Computed values

Compound & Symmetry & System & Method & Remark & Result \\
\hline
gas-phase reaction WBr → W + Br & - & - & PBE0-D3(BJ) & - & W-Br distance to the leaving ligand in the reactant 2.409 Å; total Wiberg-Mayer bond order to the leaving ligand 1.02; relaxed force constant of the bond that breaks 219 N/m; Bader charge on the leaving ligand in the reactant -0.54 e; electronic dissociation energy to unrelaxed fragments 352 kJ/mol \\
Ru(0001), with a quarter layer of O in hcp hollows (2×2) & - & butanethiol adsorbed, 1.01 nm² cell & r²SCAN+rVV10 & - & change in the cell's dipole moment on adsorption (positive if its positive end points outward) 0.56 e Å; change in work function on adsorption -1.00 eV; zero-point correction to the adsorption energy 0.04 eV; harmonic entropy of adsorption (250 °C, 1 bar) -190 J/(mol K) \\
gas-phase reaction Zn(NEt2)2 → ZnH(NEt2) + EtN=CHMe & - & - & transition-state theory on ωB97M(2)//PBE0-D3(BJ) & not checked against measurements & log10 of the high-pressure rate constant in s⁻¹ (200 °C) -6.7; log10 of the high-pressure rate constant in s⁻¹ (300 °C) -3.1; log10 of the high-pressure rate constant in s⁻¹ (400 °C) -0.5 \\
bare W(110) surface & - & ordered monolayer of the phosphonic acid C11H25O3P (R-PO(OH)2 → RPO3H* + ½ H2, R = undecyl), 3.54 molecules per nm², 1 per cell & rev-vdW-DF2 & not checked against measurements & reaction energy per molecule (from the uncoated surface and the gas, negative if favourable) -3.50 eV; reaction energy per area (from the uncoated surface and the gas, negative if favourable) -12.4 eV/nm²; work function of the uncoated surface 5.06 eV \\
single Hf dopant replacing a host atom 4.4 Å under the Mo(110) surface & - & - & RPBE on rescaled rev-vdW-DF2 geometries & the same calculation in rev-vdW-DF2 missed its lab check on pure metals & substitution energy (Hf taken from solid Hf, Mo returned to solid Mo) -0.42 eV \\
amorphous In2O3 & - & O atom (neighbours In at 2.05 Å (which has 5 O), In at 2.09 Å (5 O), In at 2.17 Å (5 O); 2.78 Å from the defect) at an O vacancy (charge +2; the missing O was bonded to 4 In; nearest metals In at 2.1 Å, In at 2.2 Å, In at 2.9 Å, In at 3.0 Å and In at 3.9 Å) & LAK on r²SCAN geometries & such values missed their lab check; a learned potential made the glass & quadrupole coupling C_Q of ¹⁷O 3.09 MHz; field-gradient asymmetry η 0.09 \\
cubic Rh & No. 225 & O atoms randomly occupying interstitial sites, 12.0 per 100 lattice sites & PBEsol & - & shortest distance from O to the nearest O 2.50 Å; shortest distance from O to the nearest Rh 1.88 Å; shortest distance from Rh to the nearest Rh 2.41 Å \\
regular Si-N bond near the interface of nitrided SiO2 on Si(001) & - & 1.5 Å into the amorphous SiO2 from interface 1, total charge 0, reaction: Si-N + H2O → Si-OH + H-N & RPBE & one path at one site in one model; not checked against measurements & forward barrier 1.16 eV; reverse barrier 0.87 eV; reaction energy (final less initial state) 0.29 eV \\
amorphous SiN:H containing 20 at.% hydrogen (modeled as Si$_{44}$N$_{62}$H$_{26}$) & - & reaction Si-N + NH3 → Si-NH2 + H-N of one molecule with one Si-N bond, at one 1.78 Å bond picked for a low transition state, with the attacked Si bonded to 1 H and 3 N, and the leaving N to 3 Si at angles of 107° and 120° to the bond, with the molecule beside it, before it reacts & r²SCAN+rVV10 & the glass is a bond-switching model & Bader charge of the attacked Si 3.00 e; Bader charge of the leaving N -2.26 e; Bader charge of the molecule's N -1.40 e; Bader charge of the transferred H 0.46 e \\
the gas-phase dissociative electron attachment e⁻ + WO2(OEt)2 → WO(OEt)2 + O⁻ & - & - & B2GP-PLYP-D3(BJ)//ωB97X-D3(BJ) & not checked against measurements & thermochemical threshold energy at 0 K 5.70 eV \\
GeI⁻ + O dissociation channel of electron attachment to an isolated GeOI molecule & - & - & PBE0-D3(BJ)//ωB97X-D3(BJ) & not checked against measurements & thermochemical threshold energy at 0 K 2.54 eV \\
O$_2$ adsorbed on the clean m-ZrO$_2$($\bar{1}$11) surface & - & coverage 0.75 per nm², intact & r²SCAN+rVV10 & not checked against measurements & adsorption energy (negative if bound) -0.28 eV \\
the aqueous cleavage of the Si-N bond of Si(NH2)2-NH in the ring Si(NH2)2NH(SiH2NH)2 (a cluster model of silicon nitride) by H3PO4 & - & 3 further explicit waters, etchant at 1 mol/L, associative path & ωB97M-V/C-PCM//B3LYP-D4 & this method missed its lab check; in ωB97M-V/SMD it lies below a neighboring minimum, so is no barrier from that side & Gibbs energy of the second transition state relative to the separated reactants (H transfer, 25 °C) -10.3 kJ/mol \\
unsupported (001) nanosheet comprising 6 cationic layers of orthorhombic Pca21-Hf$_{0.5}$Zr$_{0.5}$O$_2$ & - & polar axis c, Hf and Zr in alternate planes, bare, faces named by its polarization as cut & PBEsol on r²SCAN+rVV10 geometries & not checked against measurements; the film left that phase as it relaxed, and what it became depends on the search & excess energy per surface area (mean of both faces, relative to the crystal) 1.553 J/m²; energy relative to the bulk monoclinic (P21/c) phase 483.0 meV per cation; vacuum level at the polarization's positive face minus that at its negative face -0.05 eV \\
HfO$_2$ (polar orthorhombic, Pca2_1) co-doped with Y on 6.25% and Gd on 6.25% of cation sites, with charge-compensating vacancies on 3.12% of the O sublattice & - & stress-free, one quasi-random Hf28Y2Gd2O62 cell & HSE06 & - & mean static permittivity (at fixed strain) 21.5; static permittivity along the long axis a (at fixed strain) 18.8; static permittivity along b (at fixed strain) 22.0; static permittivity along the polar axis c (at fixed strain) 23.7 \\
hexagonal SiC & No. 186 & B substituting for C at an a-type threading edge dislocation (TED), 4H polytype, Burgers vector 1/3⟨11-20⟩, line along [0001], glide plane (1-100), lowest core structure found, one defect per 10.1 Å of line & HSE06 on r²SCAN geometries & the same calculation in r2SCAN missed its lab check in Si; may not be converged with the cell's size; a better reconstructed core would probably bind less & binding energy to the dislocation (positive if they attract, Fermi level at mid-gap, charge 0 at the core and -1 in the bulk) 3.42 eV; binding energy to the dislocation (positive if they attract, charge 0) 4.41 eV; binding energy to the dislocation (positive if they attract, charge -1) 2.83 eV \\
In-Ga-Zn oxide (amorphous, 1:3:6 metal atomic ratio) & - & Zn atom (bonded to 4 O; 3.79 Å from the defect) at an O vacancy (charge 0; the missing O was bonded to 4 Zn; nearest metals Zn at 1.6 Å, Zn at 1.7 Å, Zn at 1.8 Å, Zn at 1.9 Å and Zn at 2.7 Å) & r2SCAN & not checked against measurements; a learned potential made the glass; with the core hole its sign may differ & initial-state Zn 1s binding-energy shift (relative to its element's mean in the defect-free film) 0.09 eV; initial-state Zn 1s binding-energy shift (relative to the same atom without the defect) 0.07 eV \\
t-Te & - & interstitial Cr (Cr$_{i}$), with the pure elements as reservoirs & rev-vdW-DF2 with HSE06 band edges & an unsure finite-size correction; a lower state may be missing; not checked against measurements & formation energy with Fermi level in mid gap 1.06 eV; most stable charge with Fermi level in mid gap 1 e \\
zincblende Ge$_{0.5}$Si$_{0.5}$ & - & vanadium at the Ge position, ordered model, charge -1, 2 unpaired electrons, no free-carrier scattering & HSE06 (partly with r²SCAN force constants) + T-matrix and Boltzmann transport & the same calculation in r2SCAN missed its lab check on dopants that give free carriers; leaves out scattering by the defect's spin or reorientation; from a small supercell, whose images affect the defect strongly; the real, disordered material conducts heat much less well & threshold defect concentration (lowering the lattice thermal conductivity at 300 K by 10%) 4.3e+18 cm⁻³; threshold defect concentration (lowering the lattice thermal conductivity at 300 K by 50%) 6.1e+19 cm⁻³ \\
Na$_2$Si$_2$O$_5$ in the amorphous state & - & reaction Si-O + H2O → Si-OH + H-O of one molecule with one Si-O bond, at one 1.57 Å bond picked for a low transition state, with the attacked Si bonded to 4 O, and the leaving O to 1 Si and 3 Na at angles of 119°, 119° and 120° to the bond & r²SCAN+rVV10 & barely checked against measurements; a learned potential made the glass; other bonds change too; probably about 0.2 eV too low, to judge by coupled cluster on molecules; the search is unsure in glasses with a metal; includes the molecule's move from another atom, where it may react more easily; the attacked bond doesn't fully break & activation barrier (from the molecule's lowest state beside the bond) 1.17 eV \\
a-InGaZnO$_4$ obtained at a quenching rate of 270 K ps⁻¹ & - & O atom (neighbours Ga at 1.86 Å (which has 4 O), Zn at 1.96 Å (5 O), In at 2.22 Å (6 O), In at 2.30 Å (5 O); 1.55 Å from the defect) at an O vacancy (charge +2; the missing O was bonded to 3 In and 1 Zn; nearest metals In at 1.8 Å, Zn at 2.2 Å, In at 2.4 Å, In at 2.6 Å and Zn at 3.3 Å) & HSE06 ΔSCF on r²SCAN geometries & not checked against measurements; a learned potential made the glass; includes a lasting rearrangement of the glass; without the cell's charged background, about 0.2 eV higher per unit of positive charge & core-level O 1s binding-energy shift (relative to its element's mean in the defect-free film) 0.90 eV \\
monoclinic Ga$_2$O$_3$ & - & Cl–N defect pair (Cl$_{O}$–N$_{O}$), in its lowest form at each charge & DD-r²SCAN & its two charges lie on unlike sites or axes; not checked against measurements & transition level above valence band (+1/0) 2.71 eV; pressure coefficient of the transition level's height above the valence band (+1/0) 3 meV/GPa; pressure coefficient of the transition level's depth below the conduction band (+1/0) 42 meV/GPa \\
the fourth transition state in the aqueous cleavage of the Si-N bond of Si(NH2)3-NHBH2 (a cluster model of SiBN) by acid hydrolysis with H3O⁺ & - & 3 further explicit waters, etchant at 1 mol/L, associative path; at this point: Si-N breaks and 3 H transfers & ωB97M-V/SMD//B3LYP-D4 & - & Si-N Wiberg bond order (bond to the leaving group) 0.36; intrinsic atomic orbital charge on the central Si 1.76 e; intrinsic atomic orbital charge on the leaving N -0.84 e \\
surface reaction CH$_2$CN(ads) + O(ads) → CHCN(ads) + OH(ads) on Ni(111) & - & - & harmonic transition-state theory on RPBE//rev-vdW-DF2 & - & log10 of the forward rate constant in s⁻¹ (200 °C, per site at unit coverages) -0.8; log10 of the forward rate constant in s⁻¹ (300 °C, per site at unit coverages) 1.5; log10 of the forward rate constant in s⁻¹ (400 °C, per site at unit coverages) 3.2; log10 of the backward rate constant in s⁻¹ (300 °C, per site at unit coverages) 5.0 \\
beta-LiPb & No. 221 & - & LAK & not checked against measurements; the lattice has imaginary phonons at 295 K in one or more functionals & Fermi surface area summed over both spins 36.5 Å⁻²; mean Fermi velocity 15.9 ×10⁵ m/s; density of states at the Fermi level 0.319 states/(eV atom) \\
In-Ga-Zn oxide (amorphous, 2:1:1 metal atomic ratio) & - & O atom (bonded to 3 In and 1 Ga; 3.57 Å from the defect) at interstitial H (charge +1; as a hydroxyl; nearest metals Ga at 2.4 Å, In at 2.7 Å, In at 2.8 Å, Ga at 2.9 Å and Zn at 3.0 Å) & r2SCAN & such values missed their lab check; a learned potential made the glass & quadrupole coupling C_Q of ¹⁷O 3.94 MHz; field-gradient asymmetry η 0.20 \\
ZB InP & - & interstitial Ti (Ti$_{i}$), with the pure elements as reservoirs & r²SCAN+rVV10 with HSE06 band edges & a lower state may be missing; not checked against measurements & formation energy with Fermi level in mid gap 0.94 eV; most stable charge with Fermi level in mid gap 2 e \\
Ni3Si & Pm-3m & B migration by the interstitial mechanism, at the highest saddle for diffusion in three dimensions, B next to 4 Ni & r2SCAN & - & Bader charge of B 0.01 e; Bader volume of B 6.5 Å³ \\
polar o-phase of HfO$_2$ (Pca2₁) & - & (111) film at -1% biaxial strain, uniform polarization reversal through the tetragonal structure & HSE06 on r²SCAN+rVV10 geometries & - & calculated band gap (at the transition state) 6.44 eV \\
bare (100) face of TiN & - & reaction [C4H7O]* + Ru(PhEt)(Et-chd) → [C4H7O]Ru(PhEt)* + Et-chd (Ru(PhEt)(Et-chd) = (1-ethyl-1,4-cyclohexadiene)(ethylbenzene)ruthenium) at a full inhibitor layer of butanal (bound by butanal → C4H7O* + ½ H2; 5.6 per nm²), less one molecule per cell,, 1.78 nm² cell & optB88-vdW//r²SCAN+rVV10 & not checked against measurements; from a constrained structure, not a true saddle; the true top may be higher & transition-state energy (relative to the separated reactants) 1.88 eV; activation barrier (from the adsorbed state) 2.81 eV \\
FeSi-type PdAl & - & r2SCAN structure & PBEsol & - & ballistic conductance per area (across the (001) plane) 0.404 ×10¹⁵ S/m²; ballistic conductance per area (across the (110) plane) 0.392 ×10¹⁵ S/m²; ballistic conductance per area (across the (111) plane) 0.405 ×10¹⁵ S/m² \\
amorphous SiO$_2$ surface bearing 4.1 OH groups per nm² & - & reaction Mo(CO)6 → Mo(CO)5* + CO at a full inhibitor layer of trimethoxy(phenyl)silane (bound by SiPh(OMe)3 + H* → SiC8H11O2* + CH4O; 2.1 per nm²), 1.45 nm² cell, gas at 10 Pa & transition-state theory on ωB97M-V//r²SCAN+rVV10 & not checked against measurements; from a constrained structure, not a true saddle; one patch of a glass that a learned potential made; the slab has a lower form; with estimated vibrations & log10 of the rate constant of the reaction from the adsorbed state in s⁻¹ (250 °C) -3.6 \\